alpha-Sn2P2O7 in P21/c / HSE06@PBE / calculated band-gap energy 4.22 eV
Pt-Cd-Ga compound Pt3Cd3Ga2 in Pmm2 / r2SCAN+rVV10 / DOS near EF (about ±0.2 eV) 0.309 states/eV per atom
LaTi2S4I in P4/mmm, on the lattice of YTi2S4I / DFT-PBEsol / calculated band-gap energy 0.00 eV
Mg3ZnO4 (magnesium zinc oxide) in C2/m / r2SCAN+rVV10 / calculated band-gap energy 3.75 eV
Hf5SiN8 in R-3m / PET-MAD-S 1.6 (machine-learned potential) / heat of formation -1.63 eV atom⁻¹
PbCdSeTe in R3m, [0001] axis strained uniaxially by +1.6% / revTPSS / mean atomic volume 28.3 Å^3/atom
HgZn3Te4 (mercury zinc telluride) in P3m1 / Stillinger-Weber (force field) (remark: without LO-TO splitting) / top zone-centre optical mode 274 cm-1
Co-Ir-Cu-Al compound CoIrCuAl in I-4m2 / SevenNet-l3i5 (machine-learned potential) / heat of formation -0.28 eV atom⁻¹
Pt2GaSb (platinum gallium antimonide) in Pmn21 / DFT-PBEsol / heat of formation -0.52 eV atom⁻¹
LuTiO3Cl in C2/m, +1.6% biaxial strain in the (010) plane / DFT-PBE / calculated direct gap Eg,dir 3.110 eV
SrIr2 in Fd-3m, +1% biaxial strain in the (001) plane / DFT-PBEsol / ρ 13.90 g/cm³ / mean nearest-neighbour distance 2.851 Å / smallest first-neighbour distance of strontium 3.148 Å / longest Sr bond length in the first coordination shell 3.322 Å / relative change in the (001) interplanar spacing -1.112 %
Mn-Fe-Pt-Ni compound MnFe2Pt3Ni6 in Pmm2, sheared by +3% between the [001] and [100] axes / DFT-PBEsol / DOS near EF (about ±0.4 eV) 0.857 states/eV per atom / spin polarization near the Fermi level -30.01 % / maximum spin magnetic moment on a single atom 3.349 Bohr magnetons / strain-induced change in total energy 4.725 meV atom⁻¹ / shearing stress 4.174 GPa
MgCd2ZnS4 (magnesium cadmium zinc sulfide) in P3m1, fixed MgCd2ZnSe4 cell / DFT-PBEsol / mean nearest-neighbour distance 2.534 Å / average nearest-neighbor distance at the 4-coordinate S site 2.574 Å
zinc-blende ZnSe, +3% biaxial strain in (001), no Poisson relaxation / DFT-PBE / strain-induced change in total energy 18.22 meV atom⁻¹ / average in-plane normal stress (+ tensile, − compressive) 3.338 GPa
ZrSi5N8 in R-3m / GFN1-xTB (tight binding) / elastic modulus C13 139.2 GPa / elastic modulus C33 440.9 GPa / elastic modulus C44 139.1 GPa / Poisson's ratio νH in the Hill approximation 0.232 / speed of sound (longitudinal, polycrystalline) 9.944 km/s / aggregate shear-wave velocity VS 5.876 km/s
VReS4, sheet / PBE+SOC / IP 5.62 eV